DFT results

r²SCAN predicts that hexagonal TcBaH9 (No. 194) has a conduction-band effective mass parallel to the ab plane of 2.2 m₀ and a conduction-band effective mass along c of 0.70 m₀.

r2SCAN shifted to the HSE06 gap gives monoclinic Cu2LaO4 (No. 15) a calculated onset energy in excess of the band gap E_g of 0.06 eV, a photon energy hν at the 10 per micron onset of direct absorption of 1.91 eV, a direct-transition absorption coefficient α(589 nm) of 30 per μm and an ideal PCE at 0.5 μm absorber thickness (direct transitions only) of 22.9 %.

r2SCAN+U gives tetragonal NpIn2O6 (No. 136) a formation energy of -2.33 eV/atom.

r²SCAN gives cubic InPt2Mg3 (No. 227) an electron occupation of the 5d subshell per platinum atom of 9.3, a DOS-weighted average of E − E_F over occupied Pt 5d states of -3.31 eV, an electron occupation of the 5s subshell per indium atom of 1.4, a DOS-weighted average of E − E_F over occupied In 5s states of -5.98 eV, an electron occupation of the 5p subshell per indium atom of 2.7 and a DOS-weighted average of E − E_F over occupied In 5p states of -3.67 eV.

r²SCAN predicts that monoclinic Fe5C2 (No. 15) has an electron occupation of the 3d subshell per iron atom of 6.6, a DOS-weighted average of E − E_F over occupied Fe 3d states of -2.99 eV, an electron occupation of the 2p subshell per carbon atom of 3.5 and a DOS-weighted average of E − E_F over occupied C 2p states of -5.75 eV.

r²SCAN predicts that cubic SnLu3C (No. 221) has an electric field gradient (EFG) V_zz at lutetium nuclei of -57.2 ×10²¹ V/m², a (V_xx − V_yy)/V_zz at the Lu site of 0.00, a Lu quadrupolar coupling constant C_Q (absolute value) of 4830 MHz, a highest Lu NQR frequency of 1035 MHz, an electric field gradient (EFG) V_zz at tin nuclei of 0.00 ×10²¹ V/m² and an electric field gradient (EFG) V_zz at carbon nuclei of 0.00 ×10²¹ V/m².

r2SCAN+rVV10 gives BaZnBiAs (I4/mmm) a 400–700 nm absorption cross section per volume of a sphere in water in the small-particle limit of 15 μm²/μm³ and a 700–1350 nm absorption cross section per volume of a sphere in water in the small-particle limit of 8.5 μm²/μm³.

r²SCAN predicts that tetragonal Ga4Cu3IrCa2 (No. 115) has a Ca 3d partial density of states at the Fermi level per eV per Ca atom of 0.33, an Ir 5d partial density of states at the Fermi level per eV per Ir atom of 0.44, a Cu 3d partial density of states at the Fermi level per eV per Cu atom of 0.098, a Ga 4s partial density of states at the Fermi level per eV per Ga atom of 0.038 and a Ga 4p partial density of states at the Fermi level per eV per Ga atom of 0.41.

r²SCAN gives margarite (CaAl4Si2O12H2) a calculated direct band gap of 5.66 eV.

r²SCAN gives Y2Ir4ZnSi3 (P-4m2) a density of electronic states at ε_F of 0.65 per eV per atom.

r²SCAN gives monoclinic PtBa6O5 (No. 12) a stiffness coefficient c11 of 103 GPa, a stiffness coefficient c12 of 46.5 GPa, a stiffness coefficient c13 of 46.4 GPa, a stiffness coefficient c22 of 100 GPa, a stiffness coefficient c23 of 43.9 GPa and a stiffness coefficient c33 of 103 GPa.

r²SCAN predicts that monoclinic VSrNaS4 (No. 11) has a m_h* along b of 0.61 m₀, an effective mass of holes at an angle of 9° to [101] of 2.0 m₀ and an effective mass of holes at an angle of 4° to [10−1] of 7.2 m₀.